Simulation summary

| formula | space group | method | result |
|---|---|---|---|
| orthorhombic Ga<sub>5</sub>MgNi<sub>6</sub> | Cmmm, No. 65 | r2SCAN meta-GGA | field gradient Vzz (Mg) -0.05 ×10²¹ V/m²; field gradient's asymmetry (Mg) 0.85; quadrupole coupling size (Mg) 0.223 MHz; highest NQR line (Mg) 0.060 MHz |
| tetragonal CaIrP | I4<sub>1</sub>md, No. 109 | r2SCAN meta-GGA | field gradient Vzz (Ca) 1.32 ×10²¹ V/m²; field gradient's asymmetry (Ca) 0.93; quadrupole coupling size (Ca) 1.30 MHz; highest NQR line (Ca) 0.253 MHz; field gradient Vzz (P) 2.23 ×10²¹ V/m²; field gradient's asymmetry (P) 0.38 |
| orthorhombic CoGd<sub>2</sub>Sn<sub>4</sub> | Amm2, No. 38 | r2SCAN meta-GGA | field gradient Vzz (Co) -2.65 ×10²¹ V/m²; field gradient's asymmetry (Co) 0.85; quadrupole coupling size (Co) 27.0 MHz; highest NQR line (Co) 5.32 MHz |
| tetragonal Ca<sub>2</sub>CuNRh | P4/mmm, No. 123 | r2SCAN meta-GGA | field gradient Vzz (Cu) -0.41 ×10²¹ V/m²; field gradient's asymmetry (Cu) 0.00; quadrupole coupling size (Cu) 2.18 MHz; highest NQR line (Cu) 1.09 MHz; field gradient Vzz (N) -3.03 ×10²¹ V/m²; field gradient's asymmetry (N) 0.00 |
| monoclinic Br<sub>2</sub>PoPt | P2<sub>1</sub>/m, No. 11 | r2SCAN+rVV10 | field gradient Vzz (Po) -67.1 ×10²¹ V/m²; field gradient's asymmetry (Po) 0.05 |
| Tl2YP2S7 | C2/c | r2SCAN+rVV10 | field gradient Vzz (Y) -5.15 ×10²¹ V/m²; field gradient's asymmetry (Y) 0.21 |
| triclinic C<sub>12</sub>H<sub>7</sub>ClFN<sub>3</sub> | P-1, No. 2 | r2SCAN+rVV10 | field gradient Vzz (Cl) 35.7 ×10²¹ V/m²; field gradient's asymmetry (Cl) 0.14; quadrupole coupling size (Cl) 70.6 MHz; highest NQR line (Cl) 35.4 MHz; field gradient Vzz (F) 27.1 ×10²¹ V/m²; field gradient's asymmetry (F) 0.19 |
| CuAu-I-type platinum manganese | - | r2SCAN meta-GGA | field gradient Vzz (Mn) -1.68 ×10²¹ V/m²; field gradient's asymmetry (Mn) 0.00; quadrupole coupling size (Mn) 13.4 MHz; highest NQR line (Mn) 4.03 MHz |
| monoclinic CaO<sub>8</sub>SnV<sub>2</sub> | C2/m, No. 12 | r2SCAN meta-GGA | field gradient Vzz (Ca) 3.15 ×10²¹ V/m²; field gradient's asymmetry (Ca) 0.59; quadrupole coupling size (Ca) 3.11 MHz; highest NQR line (Ca) 0.642 MHz; field gradient Vzz (Sn) 2.14 ×10²¹ V/m²; field gradient's asymmetry (Sn) 0.39 |
| tetragonal AgMgSc<sub>2</sub> | P4/mmm, No. 123 | r2SCAN meta-GGA | field gradient Vzz (Sc) -1.25 ×10²¹ V/m²; field gradient's asymmetry (Sc) 0.98; quadrupole coupling size (Sc) 6.65 MHz; highest NQR line (Sc) 1.28 MHz; field gradient Vzz (Mg) -0.89 ×10²¹ V/m²; field gradient's asymmetry (Mg) 0.00 |
| schuetteite (basic mercuric sulfate) | P3<sub>1</sub>21, No. 152 | r2SCAN+rVV10 | field gradient Vzz (S) -0.67 ×10²¹ V/m²; field gradient's asymmetry (S) 0.83; quadrupole coupling size (S) 1.13 MHz; highest NQR line (S) 0.624 MHz |
| monoclinic Ba<sub>3</sub>Pd<sub>2</sub>Sb<sub>4</sub> | C2/m, No. 12 | r2SCAN+rVV10 | field gradient Vzz (Pd) -6.45 ×10²¹ V/m²; field gradient's asymmetry (Pd) 0.61; quadrupole coupling size (Pd) 103 MHz; highest NQR line (Pd) 29.0 MHz |
| triclinic MnN<sub>3</sub>Sr<sub>2</sub> | P-1, No. 2 | r2SCAN meta-GGA | field gradient Vzz (Mn) -4.08 ×10²¹ V/m²; field gradient's asymmetry (Mn) 0.60; quadrupole coupling size (Mn) 32.5 MHz; highest NQR line (Mn) 9.21 MHz |
| Ca3PtZn | P21/c | r2SCAN meta-GGA | field gradient Vzz (Zn) -5.38 ×10²¹ V/m²; field gradient's asymmetry (Zn) 0.29; quadrupole coupling size (Zn) 15.9 MHz; highest NQR line (Zn) 4.68 MHz |
| Li3La3InSi2 | P-62m | r2SCAN meta-GGA | field gradient Vzz (Li) 0.03 ×10²¹ V/m²; field gradient Vzz (La) 13.3 ×10²¹ V/m²; field gradient's asymmetry (La) 0.49; quadrupole coupling size (La) 66.5 MHz; highest NQR line (La) 13.9 MHz; field gradient Vzz (In) 14.6 ×10²¹ V/m² |
| orthorhombic N<sub>3</sub>NbTh | Cmcm, No. 63 | r2SCAN meta-GGA | field gradient Vzz (Th) 9.98 ×10²¹ V/m²; field gradient's asymmetry (Th) 0.72; quadrupole coupling size (Th) 750 MHz; highest NQR line (Th) 208 MHz; field gradient Vzz (Nb) -13.1 ×10²¹ V/m²; field gradient's asymmetry (Nb) 0.13 |